| formula | space group | theory | mixing enthalpy (reference states: Ca and La, both in space group Fm$\bar{3}$m) [meV/atom] |
|---|---|---|---|
| Ca$_{3}$La | #221 | PET-OMAD-S (machine-learned potential) | 126.1 |